We ran r2SCAN on HSE06 geometries on the complex formed by a substitutional La impurity at the Hf site and the Li interstitial in monoclinic HfO₂ (#14) (charge +2, spin 1, about C1 symmetry, nucleus: O with 2 Hf at 2.05 to 2.10 Å, 1 O at 2.10 Å and 1 La at 2.35 Å, 3.31 Å from the atom with the most spin) and found that its quadrupole coupling eQVzz/h of ¹⁷O is -7.16 MHz and its net spin on the atom (in its Voronoi cell) is 0.449 electrons.
We ran r2SCAN on HSE06 geometries on the complex formed by a substitutional F impurity at the O site and a substitutional Hf impurity at the Al site in alpha-Al₂O₃ (charge -1, spin 1/2, about C1 symmetry, nucleus: O with 3 Al at 1.82 to 1.99 Å and 1 Hf at 2.12 Å, 2.12 Å from the atom with the most spin) and found that its quadrupole coupling eQVzz/h of ¹⁷O is 2.69 MHz and its net spin on the atom (in its Voronoi cell) is 0.056 electrons.
We ran r2SCAN on HSE06 geometries on Cl on O's site next to Ta on Zr's site in monoclinic ZrO2 (P21/c) (charge 0, spin 1, on the O site with 3 Zr at a mean 2.09 Å, about C1 symmetry, nucleus: O with 3 Zr at 2.15 to 2.21 Å and 1 Ta at 2.16 Å, 2.16 Å from the atom with the most spin) (remark: the sign means little, as η is near 1) and found that its quadrupole coupling eQVzz/h of ¹⁷O is -0.80 MHz.